First-principles data

compound	system	theory	remark	result
Pt_Ru substitutional defect in the outermost plane of the stepped Ru(10-15) facet	-	r2SCAN+rVV10 on rescaled rev-vdW-DF2 geometries	the same calculation in rev-vdW-DF2 missed its lab check on pure metals	substitution energy (Pt taken from solid Pt, Ru returned to solid Ru) -0.88 eV; segregation energy (from the like site 3.9 Å deep, negative if this site is favored) -0.85 eV
Ta(CH2)(CH3)2Cl2 adsorbed on Al-terminated Al3Ta(110)	-	RPBE//rev-vdW-DF2	the same calculation in rev-vdW-DF2 missed its lab check	formation energy (against Ta(s), CH4(g), HCl(g) and H2(g)) 1.14 eV
pyridine adsorbed on Si(100)-(2×1), with one Cl on each dimer atom	intact molecule, surface coverage 0.85 nm^-2	HSE06-D3//r2SCAN+rVV10	not checked against measurements	adsorption energy (negative if bound) -0.33 eV
In in place of one Ir atom 0.8 Å below the Si-terminated IrSi(011) surface	axes b < a < c, In relaxes off the site	BEEF-vdW on rescaled rev-vdW-DF2 geometries	the same calculation in rev-vdW-DF2 missed its lab check on pure metals	substitution energy (In taken from gaseous InH3 minus 3/2 H2, Ir returned to solid Ir) -1.42 eV